At the MACE-MPA-0 (machine-learned potential) level, lanthanum incorporated on the magnesium sublattice (La_Mg) (site 1 of 2) in Zn2MgO3 (space group Cm) (1 out of 6) shows an energy of substitution of -0.17 eV.